In1 N1 Sc2 Zn1 (P4/mmm) by PBEsol (remark: doubtful) => directionally averaged bare plasma frequency 3.495 eV, Drude plasma energy ħω_p along the c axis 3.343 eV, out-of-plane (c-axis) ρλ product 27.08 10⁻¹⁶ Ω m²
Co1 Sn1 Ta1 (F-43m), in the VCoSn lattice by PBEsol+DMFT => maximum PM-phase persistent d-shell moment 0.037 μB, largest instantaneous d-shell moment m<sub>inst</sub> 1.356 μB
Mo1 Pt2 (I4/mmm) by rev-vdW-DF2 (remark: doubtful: the average over energy may be far from the value at the Fermi level itself, and can even change the other way) => DOS near E<sub>F</sub> (about ±0.2 eV) 0.771 states/eV per atom
Al3 As1 P2 (P-4m2) by GFN1-xTB (tight binding) (remark: without LO-TO splitting) => ω<sub>max</sub>(Γ) 424 cm⁻¹
As1 Sb1 Sn1 Zn1 (I2<sub>1</sub>2<sub>1</sub>2<sub>1</sub>) by HSE06 (remark: doubtful: the gap is so narrow that the bands may be inverted) => hole conductivity effective mass (directional harmonic mean) 0.054 m_e
Na2CdSnS4 (I-4), +2.25% shear strain between [110] and [001] by r²SCAN => nearest-neighbor distance averaged over all atoms 2.512 Å, minimum first-shell distance around Na 2.726 Å, longest Na–neighbour distance in the first coordination sphere 2.834 Å
Ag2 Sc3 Zn3 (P-62m) by PET-OMAD-S (machine-learned potential) => lowest zone-centre optic mode frequency (negative when imaginary) 35.45 cm⁻¹
Ag1 Br4 Cs5 (I4/mmm) by r²SCAN => mean atomic volume 49.9 Å3/atom
Ca1 Sn1 Te2 (R-3m) by PBEsol (remark: doubtful) => static k value 32.4
As1 Ni5 Si1 (P4/mmm) by SevenNet-l3i5 (machine-learned potential) => mean atomic volume 12.0 Å3/atom
ordered Rb<sub>2</sub>Se<sub>0.5</sub>Te<sub>0.5</sub> (R-3m) by HSE06 => stiffness matrix element C33 21.34 GPa, stiffness matrix element C44 6.88 GPa, Poisson's ratio (Voigt–Reuss–Hill average) 0.299, longitudinal acoustic velocity (polycrystalline average) 2.611 km/s, aggregate shear-wave velocity V<sub>S</sub> 1.398 km/s, Debye temperature Θ<sub>D</sub> from the average sound velocity 128.0 K
MgVGe (P4/nmm), at 4 GPa by r²SCAN => lowest zone-centre optic mode frequency (negative when imaginary) 135.0 cm⁻¹
MoAl (Fd-3m) by vdW-DF3-opt1 => lowest zone-centre optic mode frequency (negative when imaginary) 186.4 cm⁻¹
Cu1 Ga3 P2 Te2 (P-4m2) by WC => bulk modulus B 67 GPa
As5 B2 Ga3 (R3m) by PET-OMat-S (machine-learned potential) => formation energy per atom -0.01 eV/atom
Bi1 Lu2 O6 Y1 (R3) by r²SCAN => nearest-neighbor distance averaged over all atoms 2.210 Å, lattice constant a 5.791 Å, average nearest-neighbor distance at the 3-coordinate Y site 2.266 Å